First-principles data

Zr3Cu2Pd2Si2 (Amm2) by PBE (remark: doubtful: it includes the strain energy of another functional's geometry) => mixing energy relative to Zr$_3$Cu$_4$Si$_2$ and Zr$_3$Pd$_4$Si$_2$ in the P31m structure -39.76 meV/atom